DFT results

tetragonal intermetallic AgAuCu2In8 in P422, No. 89 by r2SCAN+rVV10 (remark: doubtful: it includes the strain energy of another functional's geometry) → formation energy referenced to the I422 phases of AgCuIn4 and AuCuIn4 -1.223 meV/atom